* RuGeSi (001) surface (space group P4/nmm, No. 129), thickness t = 21.5 Å: GGA-PBEsol surface formation energy 1.21 J/m^2
* Fe2PtPd (space group P4/mmm), (110) surface, 9.5 Å film: r²SCAN density of states within about 0.2 eV of the Fermi energy 0.718 states/eV per atom, spin polarisation near the Fermi level -56.48 %, max. atomic spin moment ms 3.327 μ_B
* Ta2SnSe4 (100) surface (space group Imm2, No. 44), thickness t = 8.5 Å: SevenNet-l3i5 (machine-learned potential) surface formation energy 0.70 J/m^2
* Pt3In2 (space group P63/mmc, No. 194): BLYP density of states within about 0.4 eV of the Fermi energy 0.226 states/eV per atom